| compound | space group | case | method | remark | result | expt. |
|---|---|---|---|---|---|---|
| CsNO3 | Pmmn | +2% biaxial strain in the (100) plane | r²SCAN+D3(BJ) | - | lowest zone-centre optic mode frequency (negative when imaginary) 44.70 cm^-1; average ε∞ 2.402; orientationally averaged refractive index in the long-wavelength limit 1.550 | unstrained CsNO3 (hexagonal, P31): refractive index 1.55 |
| Ta₄GeSn₃ | Cmmm | - | r²SCAN | - | lowest zone-centre optic mode frequency (negative when imaginary) -58.66 cm^-1 | - |
| HgCd₂STe₂ | C2 | - | PET-OMat-S (machine-learned potential) | - | lowest zone-centre optic mode frequency (negative when imaginary) 28.36 cm^-1 | - |
| Au3InSnBi | R3 | +1.8% shear strain between [11-20] and [1-100] | r²SCAN | - | lowest zone-centre optic mode frequency (negative when imaginary) 35.06 cm^-1 | - |
| Hf₃W₂ | R3̄m | - | HSE06 | - | lowest zone-centre optic mode frequency (negative when imaginary) 89.63 cm^-1 | - |
| CsNaOsO4 | I-4 | -1.5% biaxial strain in the (100) plane, other dimensions held | GGA-PBEsol | - | lowest zone-centre optic mode frequency (negative when imaginary) 72.50 cm^-1; average ε∞ 2.686; orientationally averaged refractive index in the long-wavelength limit 1.639 | - |
| Sn₂PbSiO₈ | Cmmm | - | GGA-PBEsol | - | lowest zone-centre optic mode frequency (negative when imaginary) 84.66 cm^-1; orientation-averaged phonon thermal conductivity at 300 K 11.98 W/mK; direction-averaged lattice contribution to the thermal conductivity at 300 K with every element isotopically pure 12.12 W/mK | - |
| Zr₅Nb | C2/m | - | GGA-PBEsol | - | lowest zone-centre optic mode frequency (negative when imaginary) -33.36 cm^-1 | - |
| zinc-blende ZnO | - | uniaxial strain ε = +1.2% along [001] | LDA | - | lowest zone-centre optic mode frequency (negative when imaginary) 403.3 cm^-1 | - |
| Ga₆AsSb₅ | Pmm2 | - | GGA-PBEsol | - | lowest zone-centre optic mode frequency (negative when imaginary) 42.76 cm^-1; orientation-averaged phonon thermal conductivity at 300 K 17.99 W/mK; direction-averaged lattice contribution to the thermal conductivity at 300 K with every element isotopically pure 18.26 W/mK | - |
| NaGaSe₂ | P3̄m1 | - | PET-OMat-S (machine-learned potential) | - | lowest zone-centre optic mode frequency (negative when imaginary) 97.50 cm^-1; orientation-averaged phonon thermal conductivity at 300 K 1.406 W/mK; lattice thermal conductivity perpendicular to the c axis at 300 K 1.564 W/mK; κL,c(300 K) 1.090 W/mK; direction-averaged lattice contribution to the thermal conductivity at 300 K with every element isotopically pure 1.410 W/mK | - |
| CuPSe | Pnma | - | r²SCAN | metallic, and in good metals electrons carry most of the heat; the lattice part leaves out scattering by electrons, so may be too high | lowest zone-centre optic mode frequency (negative when imaginary) 45.70 cm^-1; orientation-averaged phonon thermal conductivity at 300 K 6.652 W/mK; direction-averaged lattice contribution to the thermal conductivity at 300 K with every element isotopically pure 6.737 W/mK | - |
| RuIn₃ | P4₂/mnm | - | r²SCAN | - | lowest zone-centre optic mode frequency (negative when imaginary) 48.26 cm^-1 | - |
| Ga₄AlN₂As₃ | R3m | +0.5% (0001) biaxial strain | GGA-PBEsol | - | lowest zone-centre optic mode frequency (negative when imaginary) 45.67 cm^-1 | - |
| spinel MgTi₂O₄ | - | +2% strain along [001], no Poisson relaxation | HSE06 | - | lowest zone-centre optic mode frequency (negative when imaginary) -119.2 cm^-1 | - |
| In3Ga3As2Sb4 | P3m1 | - | r²SCAN | - | lowest zone-centre optic mode frequency (negative when imaginary) 26.28 cm^-1 | - |
| BaAg₄Sb₂ | R3̄m | at the lattice parameters of SrAg₄Sb₂ | GGA-PBEsol | - | lowest zone-centre optic mode frequency (negative when imaginary) 43.27 cm^-1 | - |
| SnGeSi₄ | P3m1 | - | r²SCAN | - | lowest zone-centre optic mode frequency (negative when imaginary) 42.41 cm^-1 | - |
| CaMg₅As₄ | P3̄m1 | -1.5% (101̄0) biaxial strain | HSE06 | - | lowest zone-centre optic mode frequency (negative when imaginary) 64.92 cm^-1 | - |
| MgHgGe2As4 | I-4 | +2.4% uniaxial strain along [001], other dimensions held | GGA-PBEsol | - | lowest zone-centre optic mode frequency (negative when imaginary) 39.65 cm^-1 | - |
| Al₄TeSeS₂ | R3m | at 4 gigapascals | PET-OMAD-S+D3(BJ) (machine-learned potential) | - | lowest zone-centre optic mode frequency (negative when imaginary) 17.87 cm^-1 | - |
| Ga4N3P | P-43m | - | GGA-PBEsol | - | lowest zone-centre optic mode frequency (negative when imaginary) 149.0 cm^-1; orientation-averaged phonon thermal conductivity at 300 K 51.90 W/mK; direction-averaged lattice contribution to the thermal conductivity at 300 K with every element isotopically pure 54.98 W/mK | - |
| Zr2V3Ir | R-3m | - | GGA-PBEsol | - | lowest zone-centre optic mode frequency (negative when imaginary) 147.7 cm^-1; basal-plane ρe-ph at 300 K 24.87 μΩ-cm; c-axis resistivity due to electron-phonon scattering at 300 K 22.49 μΩ-cm; λep 0.231; electron mean free path at 300 K 8.680 nm | - |
| La₂Rh₂Ag | P2/m | +2.4% (001) biaxial strain | GGA-PBEsol | doubtful: it relaxed to a cell whose proportions differ from the given one's by over 8% | lowest zone-centre optic mode frequency (negative when imaginary) 44.31 cm^-1 | - |